Computed values

We ran LAK on Al on Hf's site in a stack of monoclinic HfO2(010) between TiN(001) electrodes (5.7 Å from the electrode's outer plane at interface 1, in the monoclinic HfO2, at a site bonded to 6 O, 9.4×10¹³ per cm²) (remark: one site in one model; includes another atom's leaving its site; includes a wider rearrangement of the stack; not checked against measurements) and found that its E_form at the electrode's EF, chemical potentials from fcc Al and hcp Hf is 0.12 eV.